* Y$_{4}$S$_{3}$O$_{4}$ (Amm2, no. 38), neutral yttrium vacancy defect (v$_\text{Y}$) (site 1 of 3), supercell of 33 atoms: BEEF-vdW (remark: doubtful: the moment doesn't fit the electron count, so bands are partly filled on this k-mesh) net spin magnetisation per cell 1.517 Bohr magnetons, maximum site-projected spin moment 0.322 Bohr magnetons
* ordered In$_{0.5}$Al$_{0.5}$P$_{0.75}$As$_{0.25}$ (P3m1, no. 156), neutral indium vacancy defect (v$_\text{In}$) (site 2 of 2), supercell of 32 atoms: SOGGA (remark: doubtful) net spin magnetisation per cell 0.969 Bohr magnetons
* Ir$_{2}$K$_{3}$O$_{6}$ (R$\bar{3}$, no. 148), barium-for-potassium substitution (Ba$_\text{K}$), 1/12 substitution: r²SCAN net spin magnetisation per cell 1 Bohr magnetons, maximum site-projected spin moment 0.625 Bohr magnetons
* Ba2LaNbO6 (C2/m), Te substituting for Nb, 1 in 4: r²SCAN net spin magnetisation per cell 1 Bohr magnetons, maximum site-projected spin moment 0.178 Bohr magnetons
* CrPO$_{5}$ (Cc, no. 9), neutral phosphorus on the chromium site (P$_\text{Cr}$), supercell of 28 atoms: PBEsol+U net spin magnetisation per cell 3 Bohr magnetons, maximum site-projected spin moment 1.270 Bohr magnetons
* Mo$_{2}$LaRbO$_{8}$ (P4/nnc, no. 126), neutral molybdenum vacancy defect (v$_\text{Mo}$), supercell of 24 atoms: PBEsol net spin magnetisation per cell 2 Bohr magnetons, maximum site-projected spin moment 0.334 Bohr magnetons
* Al3PSb2 (P3m1), neutral Al vacancy (site 3 of 6), 36-atom cell: r²SCAN (remark: doubtful) net spin magnetisation per cell 0.979 Bohr magnetons
* Sr4CaO5 (I4/m), Cu substituting for Ca, 1 in 4: PBEsol net spin magnetisation per cell 1 Bohr magnetons, maximum site-projected spin moment 0.535 Bohr magnetons
* HfCrCN (Cm, no. 8), neutral carbon vacancy defect (v$_\text{C}$), supercell of 32 atoms: r²SCAN (remark: doubtful) net spin magnetisation per cell 0.250 Bohr magnetons, maximum site-projected spin moment 2.678 Bohr magnetons
* CuAsSe$_{2}$ (Pnma, no. 62), manganese-for-copper substitution (Mn$_\text{Cu}$), Mn doping level: 12.5%: r²SCAN+D3(BJ) (remark: doubtful: the moment doesn't fit the electron count, so bands are partly filled on this k-mesh) net spin magnetisation per cell 4.915 Bohr magnetons, maximum site-projected spin moment 4.301 Bohr magnetons
* Zn$_{5}$MgS$_{5}$Te (P3m1, no. 156), neutral zinc vacancy defect (v$_\text{Zn}$) (site 2 of 5), supercell of 48 atoms: r²SCAN+D3(BJ)-ATM (remark: doubtful) net spin magnetisation per cell 0.222 Bohr magnetons, maximum site-projected spin moment 0.095 Bohr magnetons
* wurtzite CdS, titanium-for-cadmium substitution (Ti$_\text{Cd}$), Ti doping level: 25%: WC net spin magnetisation per cell 1.959 Bohr magnetons, maximum site-projected spin moment 1.715 Bohr magnetons